Computed values

[DFT (LDA)] wurtzite AlN with Zn on 16.7% of the cation sites and Si on 16.7% of the cation sites, (0001) film at 0% biaxial strain, one quasi-random Al32Zn8Si8N48 cell (remark: not checked against measurements): static permittivity perpendicular to c (at fixed strain) = 8.83, static permittivity along c (at fixed strain) = 10.05
[a collision-limit estimate on ωB97M-V//PBE0-D3(BJ)] gas-phase reaction MoCl5(OSiMe3) → MoCl5 + OSiMe3 (remark: not checked against measurements; unsure, as CCSD(T) disagrees): log10 of an upper bound on the high-pressure rate constant in s⁻¹ (200 °C) = -4.8, log10 of an upper bound on the high-pressure rate constant in s⁻¹ (300 °C) = -0.5, log10 of an upper bound on the high-pressure rate constant in s⁻¹ (400 °C) = 2.5
[LAK + Landauer transport] the Σ79 (11 1 6)[11-2] symmetric tilt grain boundary in bcc W (remark: the same calculation in r2SCAN missed its lab check): specific resistance = 1.52 fΩ m², mean electron reflection probability = 52.9 %, Landauer conductance per area = 0.3486 ×10¹⁵ S/m²
[RPBE//rev-vdW-DF2] ScZn12 (I4/mmm, #139) (remark: not checked against measurements): harmonic free energy of formation at 200 °C = -0.113 eV/atom, harmonic free energy of formation at 300 °C = -0.111 eV/atom, harmonic free energy of formation at 400 °C = -0.109 eV/atom
[scalar-relativistic ωB97M-V] helium–antimony neutral-atom pair in isolation, head-on impact, CM-frame energies, lowest electronic state obtained (remark: not checked against measurements): distance of closest approach (at 1 eV) = 2.131 Å, distance of closest approach (at 3 eV) = 1.574 Å, distance of closest approach (at 10 eV) = 1.206 Å, distance of closest approach (at 30 eV) = 0.947 Å, distance of closest approach (at 100 eV) = 0.681 Å, distance of closest approach (at 300 eV) = 0.4611 Å
[scalar-relativistic r2SCAN] zinc–rhodium neutral-atom pair in isolation, lowest-energy electronic solution found, vs. two non-interacting atoms (remark: not checked against measurements): interaction energy (2.2 Å apart) = -1.001 eV
[r2SCAN+rVV10] t-Hf0.5Zr0.5O2 (space group P42/nmc) with uncompensated vacancies on 1.56% of the O sublattice, polar-phase (111) in-plane lattice, ε_∥ = 0%, this phase in its lowest-energy epitaxial orientation, single quasirandom Hf16Zr16O63 supercell: effective coordination number of Hf = 6.6, mean bond length of Hf = 2.139 Å, effective coordination number of Zr = 6.5, mean bond length of Zr = 2.153 Å, effective coordination number of O = 3.3, mean bond length of O = 2.145 Å
[ωB97X-D3(BJ)] gaseous Ge2H6⁺, doublet, cation of: digermane: zero-point energy = 1.224 eV, lowest harmonic wavenumber = 105 cm-1, highest harmonic wavenumber = 2267 cm-1
[HSE06+rVV10 on r2SCAN+rVV10 geometries] single indium adatom on suspended monolayer HfS2 (1T polytype) without defects (remark: not checked against measurements; may not be converged): barrier to pass through the sheet from where it lands = 5.76 eV
[ωB97M-V/SMD//B3LYP-D4] neutral hydrolysis of the Si–N bond in SiH3-NHSiH3 (a cluster model of H-rich nitride or polysilazane) in aqueous solution, in neat water with 3 additional explicit waters, associative route (remark: this method missed its lab check): electronic energy of the reactant complex relative to the separated reactants = -20.8 kJ/mol, electronic energy of the first transition state relative to the separated reactants (Si-O forms and 4 H transfers) = 60.8 kJ/mol, electronic energy of the first intermediate relative to the separated reactants (adduct) = -33.1 kJ/mol, electronic energy of the second transition state relative to the separated reactants (Si-O forms) = 34.8 kJ/mol, electronic energy of the second intermediate relative to the separated reactants (adduct) = 10.6 kJ/mol, electronic energy of the product complex relative to the separated reactants = -45.7 kJ/mol
[ωB97M-V//ωB97X-D3(BJ)] gas-phase dissociative ionization e⁻ + InMe2(nBu) → InMe(nBu) + CH3⁺ + 2 e⁻ (remark: not checked against measurements): thermochemical threshold energy at 0 K = 12.49 eV
[rev-vdW-DF2 on r2SCAN+rVV10 geometries] lone Cl atom on a substrate-free monolayer of hexagonal BN with one vacant B site (remark: barely checked against measurements): binding energy (at its deepest site, against the free atom, positive if bound) = 2.61 eV, energy relative to ½ Cl2 (at its deepest site) = -1.20 eV, energy relative to an adatom on the pristine sheet (at its deepest site) = -1.87 eV
[ωB97M-V//ωB97X-D3(BJ)] H atom loss from gas-phase IrH3⁻ to give IrH2⁻ (remark: not checked against measurements; a ground state's spin is unsure): dissociation energy at 0 K = 3.33 eV
[PBE0-D4//rev-vdW-DF2] sublimation 1/2 Hf2(C6H18N4Si)2(NMe2)4(s) → HfC10H30N6Si(g) (C6H18N4Si has SMILES CN(C)[Si]([N-2])(N(C)C)N(C)C), molecular crystal, sp. gr. P21/c, Z(primitive) = 2 (remark: the same calculation in rev-vdW-DF2 missed its lab check on differences between like compounds): static sublimation energy (no vibrations) = 288.8 kJ/mol, sublimation enthalpy at 298 K = 284.6 kJ/mol
[scalar-relativistic Hartree-Fock] beryllium–chlorine neutral-atom pair in isolation, energy: CM frame, scattering: classical, potential: repulsive part, state: lowest found (remark: not checked against measurements): momentum-transfer cross section (at 100 eV) = 1.84 Å², momentum-transfer cross section (at 300 eV) = 0.846 Å², momentum-transfer cross section (at 1000 eV) = 0.327 Å², momentum-transfer cross section (at 3000 eV) = 0.111 Å²
[DLPNO-CCSD(T)/CBS//B3LYP-D4 plus ωB97M-V/SMD solvation] aqueous cleavage of the Si-H bond of Si(SiH3)(PH2)(OH)-H (a cluster model of silicon with phosphorus) by HF2⁻, with 3 extra explicit water molecules and 1 M etchant, via an associative route (remark: this method missed its lab check): Gibbs energy of the reactant complex relative to the separated reactants (25 °C) = 26.5 kJ/mol, Gibbs energy of the first transition state relative to the separated reactants (Si-F forms, 25 °C) = 61.4 kJ/mol, Gibbs energy of the intermediate relative to the separated reactants (adduct, 25 °C) = 39.4 kJ/mol, Gibbs energy of the second transition state relative to the separated reactants (Si-H breaks and H transfer, 25 °C) = 64.3 kJ/mol, Gibbs energy of the product complex relative to the separated reactants (25 °C) = -80.2 kJ/mol